Calculations on the monoclinic NiPS (010) surface (P2$_{1}$/c) (5.5 Å thick) with SOGGA yield a work function φ of 5.18 eV.